- HfTi2Pt4P4 (#121): DFT-r2SCAN computed min. direct gap 1.272 eV